First-principles data

## monoclinic Ba2CaUO6 (P21/c), negative charge carriers (e⁻)
r2SCAN with spin–orbit coupling results
remark: The electrons are so heavy that they may hop rather than move in bands, which the calculation assumes
thermoelectric power (TEP) at 600 K with doping of 1e+18 per cubic centimetre: -815 μV K⁻¹
thermoelectric power (TEP) at 600 K with doping of 1e+19 per cubic centimetre: -616 μV K⁻¹
thermoelectric power (TEP) at 600 K with doping of 1e+20 per cubic centimetre: -417 μV K⁻¹
thermoelectric power (TEP) at 600 K with doping of 1e+21 per cubic centimetre: -212 μV K⁻¹

## tetragonal ZnInAlS4 (I-4)
r2SCAN meta-GGA results
largest ω_LO among the polar modes: 475 1/cm

## CsPrS2 (R-3m), holes
r2SCAN with spin–orbit coupling results
peak τ-scaled power factor σS²/τ at 300 K: 14 ×10¹⁰ W/(m K² s)
peak τ-scaled power factor σS²/τ at 600 K: 37 ×10¹⁰ W/(m K² s)
peak τ-scaled power factor σS²/τ at 900 K: 55 ×10¹⁰ W/(m K² s)

## cubic Ba2ZnUO6 (Fm-3m), hole-type charge carriers
HSE06 with spin–orbit coupling results
thermoelectric power (TEP) at 900 K with doping of 1e+18 per cubic centimetre: 795 μV K⁻¹
thermoelectric power (TEP) at 900 K with doping of 1e+19 per cubic centimetre: 597 μV K⁻¹
thermoelectric power (TEP) at 900 K with doping of 1e+20 per cubic centimetre: 398 μV K⁻¹
thermoelectric power (TEP) at 900 K with doping of 1e+21 per cubic centimetre: 202 μV K⁻¹

## monoclinic FrK4F5 (C2/m)
r2SCAN meta-GGA results
mean phonon frequency ⟨ω⟩ for Fr atoms: 54 1/cm
mean phonon frequency ⟨ω⟩ for K atoms: 130 1/cm
mean phonon frequency ⟨ω⟩ for F atoms: 176 1/cm

## monoclinic LiUO2(BO3) (P21/c), 600 K
r2SCAN meta-GGA results
50% quantile of the κ_L-weighted phonon frequency distribution: 45 1/cm
90% quantile of the κ_L-weighted phonon frequency distribution: 202 1/cm

## orthorhombic CrVO5 (Pnma)
r2SCAN+U results
max. phonon frequency: 1023 1/cm
average phonon frequency: 421 1/cm
first-moment Debye temperature: 808 K
width of the largest phonon bandgap: 357 1/cm
zero-point energy correction: 78.4 meV/atom
constant-volume specific heat capacity at 298 K: 0.678 J g⁻¹ K⁻¹

## K2Ca(CO3)2 (R-3m)
r2SCAN meta-GGA results
energy above the convex hull: 0.0 meV/atom
cohesive energy (E_coh): 5.45 eV per atom
ρ: 2.63 g cm⁻³
experiment: density 2.61 g/cm³ (buetschliite)

## cubic AgMgCr4Se8 (F-43m)
r2SCAN meta-GGA results
remark: without LO-TO splitting
highest optical phonon frequency at Γ: 287 1/cm

## monoclinic CuCdAlTe3 (Cm)
HSE06 with spin–orbit coupling results
thermopower S (undoped, best-conducting direction, 900 K): -254 μV K⁻¹
thermopower S at 900 K (undoped, direction of second-highest electrical conductivity): -321 μV K⁻¹
900 K undoped thermopower along the axis of third-highest σ: -563 μV K⁻¹

## monoclinic Sr2ScMoO6 (P21/c)
r2SCAN+U results
Sr a-axis RMS displacement at 298 K: 0.086 Å
rms displacement u_rms of Sr along [010] at T = 298 K: 0.091 Å
298 K rms displacement ⟨u_c²⟩^(1/2) of strontium atoms: 0.084 Å
Sc a-axis RMS displacement at 298 K: 0.061 Å
rms displacement u_rms of Sc along [010] at T = 298 K: 0.062 Å
298 K rms displacement ⟨u_c²⟩^(1/2) of scandium atoms: 0.061 Å

## triclinic BaDyFe4O7 (P1)
r2SCAN+U and HSE06 results
remark: signs depend on the cell's orientation
piezoelectric modulus e31: 0.31 C m⁻²
piezoelectric modulus e32: -0.76 C m⁻²
piezoelectric modulus e33: -0.16 C m⁻²
piezoelectric modulus e34: 0.09 C m⁻²
piezoelectric modulus e35: 0.10 C m⁻²
piezoelectric modulus e36: -0.25 C m⁻²